| Compound | Space group | Case | Theory | Result |
|---|---|---|---|---|
| orthorhombic FeNiB2(0 1 0) | Amm2 | 5.7 Å thin film | GGA-PBEsol | N(E) within ~0.2 eV of EF 0.532 states/eV per atom; spin polarization around the Fermi energy -23.78 %; largest on-site spin moment 1.907 μB |
| CaAgAs | P63/mmc | - | GGA-PBEsol | ΔHf -0.8 eV per atom |